First-principles data

(2×2)-O_fcc/Ir(111) at θ_O = 0.25, surface Ir atom (bonded to H and 9 Ir; 1.2 Å below the adsorbate-free surface's top heavy atom) beside reacted CH2 (split into CH (on Ir and O) and H (on Ir)), θ = 0.98 nm⁻² / PBEsol ΔSCF on r²SCAN+rVV10 geometries (remark: other products may be lower) / binding energy Eb of the iridium 4f7/2 level with respect to the Fermi energy after calibration to one experimental line: 60.42 eV / Ir 4f7/2 core-level shift with respect to the substrate line: -0.39 eV